- PbClBr [Pnma], (110) surface, 7.8 Å film: HSE06 average nearest-neighbor distance 2.805 angstrom, slab thickness between the outermost nuclei 7.635 angstrom, minimum atomic pair distance r_min 2.615 angstrom
- MoIr8 [#139], (100) facet, film 16.3 angstroms in thickness: r2SCAN average nearest-neighbor distance 2.645 angstrom, slab thickness between the outermost nuclei 14.78 angstrom, minimum atomic pair distance r_min 2.584 angstrom